We ran r2SCAN+D3(BJ)-ATM on VNbO4 [I41/a, No. 88] and found that its average volume per atom is 10.0 Å³/atom.
We ran PBEsol on MnCoAl12 [Amm2, No. 38] and found that its density of electronic states g(E) within roughly 0.4 eV on either side of the Fermi level is 0.351 states/eV per atom.
When a (100) slab of Fr2HgF2Cl2 [I4/mmm, No. 139] (thickness t = 9.9 Å) is calculated with r2SCAN+D3(BJ)-ATM, the surface energy per unit area is 0.26 J/m2.
When a Cu_Si^× center in Cu2SiTe3 [Cm, No. 8] (calculated in a cell of 30 atoms) is calculated with PBEsol, the density of electronic states g(E) within roughly 0.4 eV on either side of the Fermi level is 0.330 states/eV per atom.